Calculated properties

compound  functional  result
single O hop via Si⁰-Si²⁺-O (Si(001)/SiO₂ interface, model B, entry #35, r(Si-Si) = 2.42 Å, θ(Si-O-Si) = 145°, q = +1)  hybrid DFT (HSE06)  form. energy (ref. atom in c-Si and same-charge host) -1.59 eV; net energy change on hopping 5.98 eV; E_mig 6.69 eV
magnesium defect of charge +2 moving along an O-Si⁴⁺-O unit in the amorphous SiO₂ network (structure A, around site 40, 128° and 128° Si-O-Si bridges)  PET-MAD (a learned potential)  form. energy (ref. atom in c-Si and same-charge host) -2.02 eV; net energy change on hopping 1.55 eV
F hopping along Si³⁺-O-Si⁴⁺ at a Si(111)/SiO2 interface, model A (across 22: Si-O-Si 141°) at -2.4% strain with charge -1  HSE06 (VASP, on a learned potential's structure)  form. energy (ref. atom in c-Si and same-charge host) -3.10 eV; net energy change on hopping 1.75 eV
Li migration in the +1 charge state along the Si⁰-Si²⁺-O path at the Si(001)/SiO₂ interface under +1.0% strain (model B, entry 33, Si-Si bond length 2.37 Å, Si-O-Si bond angle 143°)  hybrid DFT (HSE06)  form. energy (ref. atom in c-Si and same-charge host) -1.26 eV; net energy change on hopping -1.64 eV; E_mig 0 eV
Si(0)-Si(III)-O hop of H at the interface of (110) silicon with SiO₂ (structural model H, entry 52, 2.31 Å Si-Si bond, 146° Si-O-Si angle, strain +1.0%, system charge +1)  r2SCAN (VASP, relaxed)  form. energy (ref. atom in c-Si and same-charge host) -1.38 eV; net energy change on hopping 0.339 eV